First-principles data

compound; space group; case; method; surface energy [J m⁻²]
AuPSr; P6_3/mmc; (11-24) surface; r²SCAN; 0.74
Ga16Ge8S7Se; I-4; (114) surface; r²SCAN; 0.72
CuLaSTe; P2_1/c; (102) surface; r²SCAN+rVV10; 0.72
CuPt3Y2; R-3m; (0001) surface; r²SCAN; 1.53
Ga3La3Pt8; Immm; (011) surface; r²SCAN+rVV10; 1.28
CdGdRbSe3; Cmcm; (041) surface; r²SCAN+rVV10; 0.49
NbRh; P2/m; (110) surface; r²SCAN; 2.38
AsCdInTe; R3m; (01-18) surface; r²SCAN; 0.38
InSb; P4/nmm; (100) surface; r²SCAN+rVV10; 0.44
P3Sn4; R-3m; (10-17) surface; GGA-PBEsol; 0.49
Zn2SiO4-III; Pnma; (210) surface; r²SCAN; 0.82
CuGeZr4; I422; (112) surface; r²SCAN; 1.82